DFT results

Calculations on tetragonal Cu2InSb [#123] with DFT-LDA yield a lowest zone-center optical phonon frequency (negative if imaginary) of -61.34 cm^-1.

With GGA-PBEsol, we obtain for Co2Pt2Ni3Al7 [P4/mmm] a ΔH_f of -0.72 eV/atom.

With PET-OMat-S (machine-learned potential), we obtain for monoclinic Au3NiW [#15] a lowest zone-center optical phonon frequency (negative if imaginary) of -49.87 cm^-1.

Calculations on tetragonal yttrium niobate [#115] with WC (remark: doubtful) yield a CBM effective mass of 0.59 mₑ.

Calculations on NaAg3HfS4 [Ima2] with PET-MAD-S 1.6 (machine-learned potential) yield a G_VRH of 11.94 GPa, an isotropic Young's modulus in the Voigt–Reuss–Hill (VRH) scheme of 30.93 GPa, a highest phonon frequency at q = 0 for the cell used in the calculation of 370.6 cm^-1, a ΔE relative to the P-43m configuration of 66.12 meV per atom, a Poisson's ratio (Hill) of 0.295 and an aggregate compressional wave velocity V_P of 2.870 km/s.

Calculations on rhombohedral strontium bromide [#166] with HSE yield a calculated direct band gap of 5.475 eV.

With DD-RSH-CAM, we obtain for monoclinic C6HBr2N3O6 [#5] (P = 1.5 GPa) a calculated direct band gap of 4.908 eV.

With SOGGA, we obtain for tetragonal Cr4W5 [#139] a D(E) averaged from about 0.2 eV below to about 0.2 eV above E_F of 0.570 states/eV per atom.

With PBEsol+D3(BJ), we obtain for COSe [R3m] a harmonic mean of the directional hole effective masses of 2.874 mₑ.

With PET-OMat-S (machine-learned potential), we obtain for rhombohedral AgF6Na2Tl [#146] (P = 2.5 GPa) a volume of 15.0 Å3/atom.

Calculations on tetragonal aluminum sulfide [#109] with HSE yield a second-order elastic constant C33 of 58.65 GPa, a second-order elastic constant C44 of 22.96 GPa, a Poisson's ratio (Hill) of 0.237, an aggregate compressional wave velocity V_P of 5.465 km/s, a S-wave velocity of the polycrystalline material of 3.209 km/s and a Debye temperature from elastic constants of 366.9 K.

With MACE-MPA-0+D3(BJ) (machine-learned potential), we obtain for In8P7As [Fmm2] (remark: without LO-TO splitting) a highest optical phonon frequency at Γ of 330 cm^-1.

With HSE06+D3(BJ), we obtain for trigonal BrHIIn [#156] a calculated E_g of 0.00 eV.

With r²SCAN, we obtain for tetragonal BaCa3S4 [#123] a second-order elastic constant C33 of 122.0 GPa, a second-order elastic constant C44 of 27.96 GPa, a Poisson's ratio (Hill) of 0.236, an aggregate compressional wave velocity V_P of 5.737 km/s, a S-wave velocity of the polycrystalline material of 3.374 km/s and a Debye temperature from elastic constants of 375.4 K.

With r2SCAN+D3(BJ), we obtain for triclinic Cl5GaH2 [#1] (remark: doubtful) a harmonic mean of the directional hole effective masses of 2.358 mₑ.

Calculations on InGa5B2N8 [R3m] with r²SCAN yield a mass density of 5.868 g/cm^3, an average nearest-neighbor distance ⟨d_NN⟩ of 1.808 angstrom, an a-axis length of 3.095 angstrom, a lattice parameter c of 61.09 angstrom and an average distance from the N site to its first coordination shell of 1.900 angstrom.

With r²SCAN, we obtain for Ba2SiGeTe6 [P-1] (P-1 order with 100% unlike pairs) (remark: doubtful) a harmonic mean of the directional hole effective masses of 0.473 mₑ.

Calculations on Cr2Fe2PtNi3 [I4mm] with DFT-LDA yield a magnetic moment per atom of 0.72 μB/atom.

Calculations on trigonal MoSe2Te2Ti [#156] with r²SCAN (remark: doubtful: the average over energy may be far from the value at the Fermi level itself, and can even change the other way) yield a D(E) averaged from about 0.2 eV below to about 0.2 eV above E_F of 0.234 states/eV per atom.

With BEEF-vdW, we obtain for Fe2Pd8Ga [C2/m] a D(E) averaged from about 0.4 eV below to about 0.4 eV above E_F of 0.729 states/eV per atom, a spin polarization near the Fermi level of -47.60 % and a max. atomic spin moment m_s of 3.148 Bohr magnetons.

With OFR2, we obtain for tetragonal CuIn2YZn [#107] (in the YCuZnAl2 lattice) a D(E) averaged from about 0.2 eV below to about 0.2 eV above E_F of 0.357 states/eV per atom.

Calculations on orthorhombic AlAu3NiPd3 [#21] with SevenNet-0 (machine-learned potential) (remark: doubtful: it relaxed to a cell whose proportions differ from the given one's by over 8%) yield a volume of 15.6 Å3/atom.

Calculations on PbHgS2 [P21/m] with rev-vdW-DF2 yield a harmonic mean of the directional hole effective masses of 0.634 mₑ.

With r²SCAN, we obtain for TaRh2B4 [Immm] (on the lattice of TaCo2B4) an average nearest-neighbor distance ⟨d_NN⟩ of 1.935 angstrom and an average distance from the Rh site to its 7 nearest neighbors of 2.178 angstrom.

Calculations on tetragonal Ag2CuNTe4 [#121] with WC yield a calculated E_g of 0.00 eV.

With rSCAN, we obtain for monoclinic Pb7S6Se2Sn [#12] a calculated direct band gap of 0.498 eV.

With B1WC, we obtain for triclinic O6PdPtSe2 [#2] (uniaxial strain ∥ [001]: -1%) a calculated E_g of 2.40 eV.

Calculations on HoCo3Cu2 [P6/mmm] with BEEF-vdW yield a ΔH_f of -0.05 eV/atom.

Calculations on Tl2BiO5 [C2/c] with MACE-MPA-0 (machine-learned potential) yield a bulk modulus of 106 GPa.

Calculations on monoclinic calcium metavanadate [#12] (uniaxial strain ∥ [010]: -0.5%) with r²SCAN (remark: doubtful) yield a harmonic mean of the directional hole effective masses of 3.332 mₑ.

Calculations on C8H10Sb2 [P21/c] with TASK (remark: doubtful: the gap is so narrow that the bands may be inverted) yield a CBM effective mass of 0.79 mₑ.

Calculations on tetragonal plutonium diselenide [#129] (biaxially strained by +1.5% in the (001) plane) with HSE yield a magnetic moment per atom of 1.64 μB/atom.